## C₆H₁₄N₂O₂Si (P1̄)
r²SCAN + SOC results
band gap Eg including spin-orbit coupling (r2SCAN): 4.81 eV

## C₄H₈Br₄O₂Sn (Pbcn)
r²SCAN + SOC results
band gap Eg including spin-orbit coupling (r2SCAN): 2.44 eV